Simulation summary

Compound & Space group & Functional & Electron Frohlich coupling & Hole Frohlich coupling & Mean longitudinal polar phonon [meV] \\
\hline
RbY3F10 & #225 & DFT (r2SCAN) & 5.53 & 14.9 & 52 \\